At the DFT-r2SCAN level, ScMg4Pd5 (space group P4/mmm) shows a R at λ = 450 nm of 50 %, a R at λ = 550 nm of 61 %, a R at λ = 633 nm of 66 % and a R at λ = 650 nm of 66 %.